Simulation summary

At the r²SCAN+rVV10 level, Mn4 cluster on defective freestanding 1L-MoS2, with 1 of every 16 top-face S atoms missing (minimum-energy configuration found, non-reacted with the surface) (remark: this method missed its lab check; each separated part has a vacancy of its own; rests on an intact structure that is metastable against reacting with the surface; its magnetic state differs between methods; the flat form isn't level) shows a dissociation energy for loss of one atom as an isolated adatom of -1.32 eV.
According to rev-vdW-DF2, a 5-atom Mn nanocluster on β-Si3N4(10-10) whose surface holds 4.5 NH2 and 4.5 NH per nm² (minimum-energy configuration found, non-reacted with the surface) (remark: the same calculation in r2SCAN+rVV10 missed its lab check; may include a change of the surface itself) has a dissociation energy for loss of one atom as an isolated adatom of 1.76 eV.
At the RPBE level, Zn3 cluster adsorbed on clean ZrN(100) (minimum-energy configuration found, non-reacted with the surface) (remark: the same calculation in r2SCAN+rVV10 missed its lab check; the program warned about an electronic state) shows a dissociation energy for loss of one atom as an isolated adatom of 0.32 eV.
At the rev-vdW-DF2 level, an adsorbed molybdenum cluster of 5 atoms on clean monoclinic WO3(001) (minimum-energy configuration found, non-reacted with the surface) (remark: the same calculation in r2SCAN+rVV10 missed its lab check; an atom lies within the surface; may include a change of the surface itself; includes the cost of raising sunken adatoms to the surface; rests on an intact structure that is metastable against reacting with the surface) shows a dissociation energy for loss of one atom as an isolated adatom of -0.05 eV.
According to r²SCAN+rVV10, rhenium cluster containing 6 atoms, supported on cobalt(0001) (minimum-energy configuration found, non-reacted with the surface) (remark: this method missed its lab check; a larger cell may hold a lower, longer shape; the program warned about an electronic state) has a dissociation energy for loss of one atom as an isolated adatom of 2.59 eV.
According to PBEsol, a cluster of 4 Al atoms on a MoSe2 monolayer (minimum-energy configuration found, non-reacted with the surface) (remark: the same calculation in r2SCAN+rVV10 missed its lab check; the program warned about an electronic state) has a dissociation energy for loss of one atom as an isolated adatom of 1.62 eV.
According to r²SCAN+rVV10, an Fe_5 cluster adsorbed on the α-cristobalite SiO2(101) surface at a coverage of 4.9 single silanols/nm² (minimum-energy configuration found, non-reacted with the surface) (remark: this method missed its lab check; may include a change of the surface itself; rests on an intact structure that is metastable against reacting with the surface) has a dissociation energy for loss of one atom as an isolated adatom of 2.73 eV.
According to r²SCAN+rVV10, Mg4 cluster adsorbed on clean GaAs(110) (minimum-energy configuration found, non-reacted with the surface) (remark: this method missed its lab check; may include a change of the surface itself; a larger cell may hold a lower, longer shape; the flat form isn't level) has a dissociation energy for loss of one atom as an isolated adatom of -0.12 eV.